Q: What does r2SCAN+SOC give for ordered Sr0.5Ca1.5Mg3Ga in R3m?
A: The ΔH_f is -0.21 eV per atom.

Task: estimate the r2SCAN result for Cs2AuI in R-3m (remark: doubtful).
Answer: directionally averaged hole effective mass (harmonic mean) 1.709 mₑ

Task: estimate the RPA@r2SCAN result for KGeAs in P3m1.
Answer: ΔH_f -0.35 eV per atom

Q: What does vdW-DF3-opt1 give for Ag3NbS2TeSe in Cm (under biaxial strain of +1% in the (001) plane)?
A: The E(ε) − E(0) is 1.045 meV atom⁻¹ and the direction-averaged in-plane stress σ_ip (positive for tension) is 0.640 GPa.

Task: estimate the r2SCAN+rVV10 result for SrGe2BrCl5 in Cm.
Answer: volume 27.4 Å^3/atom

Task: estimate the PBEsol result for BaPtN in P42/mmc.
Answer: volume 20.4 Å^3/atom

Task: estimate the MACE-MPA-0 (machine-learned potential) result for InGa3Al2Sb6 in Cm.
Answer: G_VRH 23.77 GPa, Hill-averaged Young's modulus 61.29 GPa, Γ-point frequency of the computational cell's topmost phonon branch 292.8 cm-1, mixing energy relative to Ga2AlSb3 and In2AlSb3 in the Cm structure 4.941 meV atom⁻¹, Poisson's ratio (Hill) 0.289 and H_V (empirical estimate) 3.589 GPa

Task: estimate the r2SCAN result for Hf2TiSiC4 in P3m1.
Answer: directionally averaged hole effective mass (harmonic mean) 3.036 mₑ

Task: estimate the PBEsol result for CsRbK2Au2P2 in Pm.
Answer: longitudinal wave velocity of the polycrystalline aggregate 2.552 km s⁻¹, polycrystalline shear wave velocity 1.316 km s⁻¹ and Debye characteristic temperature from elastic data 141.8 K

Q: What does revTPSS give for BaPt2As2 in I4/mmm?
A: The density of states N(E) averaged over approximately E_F ± 0.2 eV is 0.453 states/eV per atom.

Q: What does SevenNet-0+D3(BJ) (machine-learned potential) give for Cs2Cd2SSe2 in C2/m?
A: The lowest optical phonon frequency at Γ (imaginary shown as negative) is 33.78 cm-1.

Task: estimate the LDA result for ScZrV2Sb2 in I4mm.
Answer: volume 18.4 Å^3/atom

Task: estimate the LDA result for Os2B3 in P6_3/mmc.
Answer: density of states N(E) averaged over approximately E_F ± 0.2 eV 0.182 states/eV per atom

Q: What does PBEsol+SOC give for W5Au in Cmmm (remark: doubtful: it includes the strain energy of another functional's geometry)?
A: The ΔH_f is 0.27 eV per atom.

Task: estimate the vdW-DF3-opt1 result for AuCuCoSn in P3m1.
Answer: volume 16.8 Å^3/atom

Task: estimate the PBEsol result for HfPt4 in I4/m (in the VPt4 lattice) (remark: without LO-TO splitting).
Answer: highest optical phonon frequency at Γ 186 cm-1

In experiments on unstrained MnSi (B20, P213), the saturation moment per atom is 0.2 μB (spontaneous moment per Mn; helimagnetic in zero field).
Task: estimate the LDA result for B20 manganese monosilicide in P2_13 (under biaxial strain of +1.5% in the (001) plane).
Answer: net spin moment 0.81 μB/atom

Q: What does PBEsol give for SrCu2 in Fd-3m?
A: The volume is 18.6 Å^3/atom.

Q: What does revTPSS give for LiMgIrSn in F-43m?
A: The density of states N(E) averaged over approximately E_F ± 0.2 eV is 0.407 states/eV per atom and the mean Fermi velocity ⟨v_F⟩ is 7.768 10⁵ m/s.

Task: estimate the r2SCAN+rVV10+SOC result for BeZn3Te4 in P-43m ((001) biaxial strain, ε_∥ = +3%, ε_⊥ = 0).
Answer: calculated minimum direct energy gap 1.653 eV

Task: estimate the LDA result for La4In2O in I4/mmm (remark: doubtful: it includes the strain energy of another functional's geometry).
Answer: ΔH_f -1.15 eV per atom

Task: estimate the LDA result for BaAgSi3 in I4mm.
Answer: density of states N(E) averaged over approximately E_F ± 0.2 eV 0.220 states/eV per atom

Q: What does PBEsol give for CaMo2O5 in Pmmn (in the CaV2O5 lattice) (remark: without LO-TO splitting)?
A: The highest optical phonon frequency at Γ is 796 cm-1.

Q: What does PBEsol give for Cs5AgO2Te in P4/mmm?
A: The G_VRH is 7.74 GPa, the Hill-averaged Young's modulus is 20.56 GPa, the C11 is 33.86 GPa, the C12 is 9.04 GPa and the C13 is 13.71 GPa.